Calculations on the gas-phase dissociative electron attachment e⁻ + nacnac → CH3NC(CH3)CHCCH3⁻ + NMe (parent molecule: the neutral radical of the N,N'-dimethyl-2,4-pentanediiminato ligand) with CCSD(T)//ωB97X-D3(BJ) (remark: not checked against measurements) yield a thermochemical threshold energy at 0 K of 2.84 eV.